formula, symmetry, method, remark, formation enthalpy [eV/atom]
TiHfN2S, "I4mm, #107", LDA, -, -1.6
GaAuNi2, "Fm-3m, #225", AM05, -, -0.2
SnGeSi4, "I-4m2, #119", WC, -, 0.1
Mg5Pd, "P-62m, #189", PBEsol, -, -0.2
Sc2CuSn, P4/mmm, PBEsol, -, -0.5
Ni4W, "R-3m, #166", r²SCAN, -, 0.2
In3AlAs4, P-43m, LDA, doubtful: it includes the strain energy of another functional's geometry, -0.3
NbTiCN, "P21/m, #11", OFR2, -, -1.3